1. orthorhombic InTeS (001) surface [Cmcm, orthorhombic], 14.2 Å film: HSE12s+SOC (remark: doubtful: it includes the strain energy of another functional's geometry) surface energy σ 0.2 J m-2
2. tetragonal BaInP (110) surface [P4/nmm, tetragonal], 9.6 Å film: HSEsol+SOC calculated bandgap energy 0.0 eV
3. trigonal HfTa3C2As2 [P3m1, trigonal], neutral C vacancy defect (v_C) (next to 6 Ta), 32-atom cell: MVS density of states N(E) averaged over approximately E_F ± 0.4 eV 0.291 states/eV per atom
4. RaO, (11-20)-oriented film, about 12 Å thick, with Ba for the outermost Ra: PBEsol mean distance to the closest neighbouring atom 2.594 Å, height difference Δz between the highest and lowest atoms 9.770 Å, first-neighbor distance from a substitutional site to the film's host atoms 2.557 Å
5. MnIrSn [F-43m]: r2SCAN bulk modulus B 129 GPa
6. Mo2SSe2Te [Cm], sheet, 4 layers: HISS (remark: doubtful) hole eff. mass (directional harmonic avg.) 1.118 m_e
7. Ca2Ir4ZnGe3 [C222], Sb substituting for Ge (5-fold site), 1 in 9: r2SCAN density of states N(E) averaged over approximately E_F ± 0.4 eV 0.372 states/eV per atom
8. tetragonal CsBC4N4 [I4_1/a, tetragonal], neutral N on the B site (N_B), 40-atom cell, from the pure elements: PBEsol E_form 2.3 eV
9. hexagonal V5Si3 [P6_3/mcm, hexagonal]: SG4 density of states N(E) averaged over approximately E_F ± 0.4 eV 0.942 states/eV per atom
10. Mg4CdZnO6 [C2/m]: GW (G₀W₀@r2SCAN) calculated width of the largest electronic gap close to E_F 4.591 eV, calculated HOMO-LUMO energy gap ΔE_HL 4.591 eV
11. WCl4 [C2/m], neutral Cl interstitial, 40-atom cell: r2SCAN+rVV10 maximum atomic displacement in the host lattice 1.302 Å
12. tetragonal RuRh4Al5 [P4/mmm, tetragonal], substitutional Pd impurity at the Ru site (Pd_Ru), 1 in 4: HSE03 density of states N(E) averaged over approximately E_F ± 0.4 eV 0.154 states/eV per atom